Simulation summary

yttrium hypocarbide electride(11-20) surface, 9.0 Å film | PBE | surface energy 1.29 J m⁻²
GeSi5 [I-4m2] | HSE06@PBE | calculated maximum bandgap in the neighbourhood of the Fermi energy 1.115 eV | calculated energy of the lowest unoccupied state relative to the highest occupied state 1.115 eV
BPS2O2 [C2] | LDA | volume 14.3 Å^3/atom
L12 Fe3Pt(111) surface, 8.5 Å film | PBEsol | WF 5.01 eV
Si3GeC2 [Cc] | PBEsol | closest atom–atom distance 1.906 Å
MgAg2Cd(110) surface [Fm-3m], 4.7 Å film | PBEsol | surface energy 0.90 J m⁻²
CuPt-ordered InGaP2 [R3m], neutral In vacancy, 28-atom cell, from the pure elements | PBEsol | formation energy 3.70 eV
Pb2SSe(110) surface [P4mm], 15.3 Å film | r2SCAN | ionization potential (IP) 4.56 eV
TaTiB4 [P6/mmm], neutral B vacancy, 24-atom cell, from the pure elements | PBEsol | formation energy 1.34 eV
wurtzite lithium bromide, Na-on-Li substitution, 1 in 18 | PBEsol | energy of substitution 0.19 eV
manganese monophosphide, thin (001)-oriented layer, about 9 Å thick | PBEsol (remark: doubtful) | length of lattice vector a 2.900 Å | unit-cell parameter b 5.248 Å | mean nearest-neighbor separation 2.229 Å | z_max − z_min of the atomic positions 7.922 Å
Y2In2AlGa3O12 [R3] | SevenNet-l3i5+D3(BJ) (machine-learned potential) | ΔEf -2.33 eV atom⁻¹